Computed values

Within DFT (PBEsol), L12 VIr$_3$ is found to have an electronic DOS in a window of about ±0.2 eV centered on the Fermi energy of 0.563 states/eV per atom, a mean magnitude of the group velocity on the Fermi surface of 4.641 10⁵ m/s, a Hill shear modulus of 235.0 GPa, a modulus of elasticity (Hill average) of 578.1 GPa, a C11 of 588.2 GPa and a C12 of 241.7 GPa.
Within r2SCAN meta-GGA, NiCu$_3$Ga$_2$ in P$\bar{3}$m1 is found to have an electronic DOS in a window of about ±0.2 eV centered on the Fermi energy of 0.495 states/eV per atom.